{"formula": "regular O atom near the a-HfO2/a-InGaZn4O7 interface", "case": "3.1 Å into the amorphous HfO2 from interface 2, total charge +1, reaction: O-H → H on another O, sought towards the channel's middle", "xc": "r²SCAN", "remark": "one path at one site in one model; the products have a lower arrangement; not checked against measurements", "reverse energy barrier [eV]": 0.22, "ΔE = E_final − E_initial [eV]": 0.01}
{"formula": "an O vacancy near the interface of orthorhombic Hf0.5Zr0.5O2(100) on amorphous SiO2", "case": "3.0 Å into the orthorhombic Hf0.5Zr0.5O2 from interface 1, at a site bonded to 2 Hf + 2 Zr", "xc": "HISS", "remark": "one site in one model; shallow levels aren't counted; a nearby site is lower; a lower state of another sort isn't counted", "preferred charge state with EF at the top of the valence band of orthorhombic Hf0.5Zr0.5O2 [e]": 2, "stable charge state with the Fermi level at the CBM of orthorhombic Hf0.5Zr0.5O2 [e]": -2}
{"formula": "bixbyite In2O3", "case": "defect pair of an O vacancy and an In vacancy, q = -1, 6-fold coordinated In site, host In–O bond lengths 2.13–2.23 Å", "xc": "r²SCAN", "remark": "such values missed their lab check", "initial-state O 1s core-level binding-energy shift relative to the perfect crystal (single atom 2.4 Å from the defect center, lower value of the 2 inequivalent sites at that distance) [eV]": -1.21, "initial-state O 1s core-level binding energy shift relative to the pristine crystal for an atom 2.4 Å from the defect center (higher value of 2 inequivalent site types at that distance) [eV]": -0.86, "ΔEB(O 1s) w.r.t. perfect bulk (initial-state approx., 1 atom, 2.8 Å from defect center) [eV]": -1.29, "ΔEB(O 1s) w.r.t. perfect bulk (initial-state approx., 1 atom, 3.0 Å from defect center) [eV]": -1.34, "ΔEB(O 1s) w.r.t. perfect bulk (initial-state approx., 1 atom, 3.3 Å from defect center) [eV]": 0.34, "initial-state O 1s core-level binding-energy shift relative to the perfect crystal (single atom 3.5 Å from the defect center, lower value of the 2 inequivalent sites at that distance) [eV]": -1.37}
{"formula": "pristine m-HfO2(001)", "case": "ordered monolayer of the alcohol C4H10O (R-OH → RO* + H*, R = butyl, H* on a surface anion), 2.53 molecules/nm², 2 per cell", "xc": "BEEF-vdW on rev-vdW-DF2 geometries", "remark": "this kind of calculation missed its lab check; such changes were mostly too negative", "change in work function after coating, taken as the vacuum-level step with band bending neglected [eV]": -1.10}